When Nd₂TeS₂ in P-3m1 is calculated with r²SCAN+rVV10 shifted to the HSE06 gap (remark: 4f levels left out), the computed onset energy in excess of the band gap Eg is 0.52 eV, the direct optical absorption onset E_onset at 10 μm⁻¹ is 3.26 eV, the direct absorption coefficient at 589 nm is 0.00 per μm and the ideal solar cell efficiency for a 0.5 μm thick absorber with direct absorption only is 5.0 %.
We ran r²SCAN on Ga₂Ni₆N in P4/mmm and found that its density of states at the Fermi energy is 0.75 per eV per atom.
We ran r²SCAN on V₂PaErO₈ in I-4 (remark: 4f levels left out) and found that its energy above the hull (EAH) is 60 meV atom⁻¹, its volumetric mass density is 7.42 g/cm³ and its total magnetization excluding 4f moments is 2 μB per formula unit.
When Sr3Ag4Al2 in C2/m is calculated with r²SCAN, the shortest Ag–Al distance is 2.65 Å and the shortest Sr–Ag distance is 3.21 Å.
When CuIr₂Ca₈ in Cm is calculated with r²SCAN, the product of resistivity and electron mean free path along the least favourable axis is 49.5 ×10⁻¹⁶ Ω m².
We ran r²SCAN on SnAg₄Pd in C2/m (remark: metallic, and in good metals electrons carry most of the heat) and found that its ratio of bulk modulus to shear modulus is 4.64, its speed of sound (longitudinal) is 3.65 km/s, its transverse speed of sound is 1.49 km/s, its mean sound velocity vm is 1.69 km/s, its Debye temp. is 193 K and its minimum lattice thermal conductivity κ_min is 0.54 W/m·K.
We ran r²SCAN on TiV5Mo4 in P4/mmm and found that its absorption cross section per particle volume (C_abs/V) for a small sphere immersed in water, 400 to 700 nm is 11 μm²/μm³ and its absorption cross section per particle volume (C_abs/V) for a small sphere immersed in water, 700 to 1350 nm is 4.0 μm²/μm³.
We ran r²SCAN on Au₂MgSrSi₂ in P-3m1 and found that its DOS at EF with SOC is 0.34 per eV per atom.